rev-vdW-DF2 gives the reaction N2H4* + Cl* → NH2NH* + HCl* on Mo(110) (remark: this method missed its lab check; only an estimate, as no saddle converged) an activation barrier from the separately adsorbed reactants of 2.08 eV.

RPBE//rev-vdW-DF2 gives the surface reaction between Al(CH3)2* and RuCl2(CO)3* giving Al(CH3)2Cl* and RuCl(CO)3* on ruthenium (0001) (remark: only an estimate, as no saddle converged) an activation barrier from the separately adsorbed reactants of 0.58 eV.